DFT results

When Si$_{5}$O$_{9}$(C$_{2}$O$_{4}$) (C2) (element: C) is calculated with BSE on r²SCAN, the BSE core-exciton binding energy of the first C K-edge peak is 7.4 eV and the C K-edge linear dichroism is 17.80 Mb.